With r²SCAN, we obtain for Mg4Pd3Ag (R-3m) (remark: metallic, and in good metals electrons carry most of the heat) a bulk/shear modulus ratio of 2.99, a longitudinal sound velocity v_L of 4.51 km s⁻¹, a transverse elastic wave velocity v_t of 2.17 km s⁻¹, an average elastic wave velocity v_m of 2.44 km s⁻¹, a characteristic Debye temperature Θ of 287 K and a minimum phonon thermal conductivity of 0.77 W/m-K.
With r2SCAN+rVV10, we obtain for Na2Ir(OH)6 (P-1) a bulk/shear modulus ratio of 1.77, a longitudinal sound velocity v_L of 3.93 km s⁻¹, a transverse elastic wave velocity v_t of 2.23 km s⁻¹, an average elastic wave velocity v_m of 2.48 km s⁻¹, a characteristic Debye temperature Θ of 356 K and a minimum phonon thermal conductivity of 1.1 W/m-K.
Calculations on CaMg4 (Immm) with r²SCAN (remark: metallic, and in good metals electrons carry most of the heat) yield a bulk/shear modulus ratio of 1.53, a longitudinal sound velocity v_L of 5.90 km s⁻¹, a transverse elastic wave velocity v_t of 3.49 km s⁻¹, an average elastic wave velocity v_m of 3.86 km s⁻¹, a characteristic Debye temperature Θ of 386 K and a minimum phonon thermal conductivity of 0.81 W/m-K.
With r²SCAN, we obtain for HfZnGa6 (P4/mmm) (remark: metallic, and in good metals electrons carry most of the heat) a bulk/shear modulus ratio of 2.33, a longitudinal sound velocity v_L of 4.13 km s⁻¹, a transverse elastic wave velocity v_t of 2.16 km s⁻¹, an average elastic wave velocity v_m of 2.42 km s⁻¹, a characteristic Debye temperature Θ of 281 K and a minimum phonon thermal conductivity of 0.72 W/m-K.